Calculations on the initial uptake of dichlorobis(cyclopentadienyl)hafnium after the inhibitor acetic acid (100 Pa; a full layer wherever it stays) on clean Cu(111) vs. amorphous SiO2 with 4.1 OH/nm² (gas-phase precursor at a pressure of 10 Pa) with transition-state theory on rev-vdW-DF2//r2SCAN+rVV10 (no better than guessing on published processes) (remark: this method missed its lab check on sticking probabilities; first steps on ideal surfaces, not a film's selectivity; one patch of a glass that a learned potential made; the limits are for a further step that takes 1 s or no time; the reference surface relaxed to a lower form; the slab has a lower form; this approach missed its lab check on selectivity; uptake on Cu(111) is rough; uptake on SiO2 is rough) yield a lower limit of log10 of the uptake-rate ratio Cu(111)/SiO2 at 150 °C of -2.6 and an upper limit of log10(R_Cu(111)/R_SiO2) for uptake at 150 °C of 14.5.